DFT results

crystal & case & theory & remark & lattice constant (fixed at the lone layer's) [Å] & interlayer binding energy (per interface) [meV/Å²] & electrostatic potential step (vacuum above minus below) [mV] & out-of-plane 2D polarization (positive upward) [pC/m] \\
\hline
a 5-layer stack of MoS2 in AbA BcB AbA BaB AcA stacking & sites lettered from the bottom, anions in capitals & rev-vdW-DF2 & not checked against measurements & 3.163 & 22.68 & -63.0 & -0.558 \\